Computed values

1. CsLuCdTe3(010) in Cmcm, No. 63: r²SCAN+rVV10 ionization potential 2.7 eV
2. orthorhombic calcium titanate(001): r2SCAN meta-GGA ionization potential 6.4 eV
3. MgInF5 in C2/c, (10-2) surface: r2SCAN meta-GGA ionization potential 8.8 eV
4. Na4UMo4O16(101) in I41/a, No. 88: r2SCAN meta-GGA ionization potential 4.9 eV
5. MgZn3O4(010) in Pmn21, No. 31: r2SCAN meta-GGA ionization potential 6.2 eV
6. RbNdZnSe3(010) in Cmcm, No. 63: r2SCAN meta-GGA (remark: 4f levels left out) ionization potential 3.6 eV
7. Ra4HfO6(11-20) in R-3c, No. 167: r2SCAN meta-GGA ionization potential 3.3 eV
8. HoPdAs(210) in Pnma, No. 62: r2SCAN meta-GGA (remark: 4f levels left out) ionization potential 4.0 eV